Simulation summary

When B2H6 adsorbed on Mo(110), with half a layer of O in threefold hollows (2×1) (coverage 0.89 per nm², intact) is calculated with rev-vdW-DF2 (remark: at best metastable, as a reacted form is lower in r2SCAN+rVV10), the minimum H-Mo distance between adsorbate H and surface Mo is 2.13 Å. We ran rev-vdW-DF2 on a single H atom bound to the Si-terminated tetragonal MoSi₂(112) slab already carrying 16.9 F adatoms per nm² (periodic surface cell of 1.24 square nanometres) (remark: the surface itself rearranges; may include a further rebuilding of the surface) and found that its nearest surface Mo distance from adsorbate H is 1.75 Å and its nearest surface Si distance from adsorbate H is 1.78 Å. We ran rev-vdW-DF2 on atomic H adsorbed on Si-terminated Mo3Si(110) and found that its nearest surface Mo distance from adsorbate H is 1.93 Å. We ran rev-vdW-DF2 on surface-bound H atom on Si-terminated Mo₅Si₃(110) and found that its nearest surface Mo distance from adsorbate H is 1.88 Å.